Computed values

Within r2SCAN, the (110) surface of LiGe (P4/mmm) is found to have a work function of 3.78 eV. SSb₂SeTe (R3m) was studied in r2SCAN+rVV10, where its volume equals 28.0 Å³/atom. LiNb3O5F6 (C2/c) was studied in r2SCANh, where its static dielectric constant equals 21.7. Within r2SCAN, the (100) surface of Ra2YBiO6 (Fm-3m) is found to have a surface energy of 1.04 J/m2.